DFT results

Q: What does DFT-PBE give for InGa2P2Sb (space group P3m1)?
A: The mass per unit volume is 4.724 g/cm3, the mean nearest-neighbour distance is 2.504 Å, the unit-cell parameter a is 4.134 Å, the lattice constant c is 10.40 Å and the avg. NN distance at the P site (4 neighbors) is 2.485 Å.

Task: estimate the revPBE+D3(BJ) result for zinc-blende GaSb (space group F-43m) (+1.5% biaxial strain in the (110) plane).
Answer: energy relative to the unstrained structure 4.137 meV/atom and mean in-plane stress σ∥ (positive = tensile) 1.615 GPa

Task: estimate the DFT (r2SCAN) result for a two-dimensional structure of MoReS₃Se (-0.75% uniaxial strain along a shortest lattice vector).
Answer: density of states within about 0.2 eV of the Fermi energy 0.425 states/eV per atom

Q: What does DFT-PBEsol give for LiNiP₂O₇ (space group C2, No. 5)?
A: The volume is 9.9 Å³/atom.

Task: estimate the DFT-PBE result for Cs₆OCl₄ (space group R-3c, No. 167) (+1% biaxial strain in the (0001) plane).
Answer: strain along the (0001) plane normal -0.539 %

Task: estimate the hybrid DFT (HSE06) result for InGaAlAs₃ (space group Imm2, No. 44).
Answer: calculated electronic band gap 1.07 eV

Task: estimate the DFT-PBEsol result for ordered W₀.₇₅Mo₀.₂₅ (space group C2/m, No. 12) (Immm order).
Answer: density of states within about 0.4 eV of the Fermi energy 0.520 states/eV per atom and energy relative to the P2/m ordering -2.133 meV/atom

Q: What does DFT-PBE give for AuNiIn (space group P63/mmc)?
A: The density of states within about 0.2 eV of the Fermi energy is 0.448 states/eV per atom.